cubic InIrNbLi in F-43m, cubic / PET-MAD-S 1.6+D3(BJ) (machine-learned potential) / modulus of rigidity (Hill average) 68.08 GPa / Young's modulus (Voigt–Reuss–Hill average) 180.1 GPa / single-crystal elastic constant C11 224.8 GPa / single-crystal elastic constant C12 141.9 GPa / single-crystal elastic constant C44 95.01 GPa / Poisson's ratio νH in the Hill approximation 0.323